Task: estimate the r2SCAN meta-GGA result for orthorhombic Zr₂HfN₄ (Cmcm).
Answer: electron DOS mass mde 0.64 mₑ, conduction-band effective DOS at 300 K 1.3e+19 cm^-3, E_CB2 − E_CB1 0.57 eV, effective mass (holes) 0.85 mₑ, density of states effective mass of holes 1.1 mₑ and Nv at 300 K 2.8e+19 cm^-3

Task: estimate the r2SCAN meta-GGA result for Au12Zn3In (P4/mmm).
Answer: lightness in the CIE L*a*b* color space 82, redness (a*) 6, colour coordinate b* 6 and chroma (C*ab) 8

Q: What does r2SCAN+rVV10 give for orthorhombic ordered Rb₀.₂K₀.₈Br (Immm)?
A: The electron band mass is 0.39 mₑ.

Task: estimate the HSE06 hybrid DFT result for hexagonal La₃NaSiS₇ (P6₃).
Answer: calculated min. direct gap 3.10 eV and calculated band gap with SOC 2.89 eV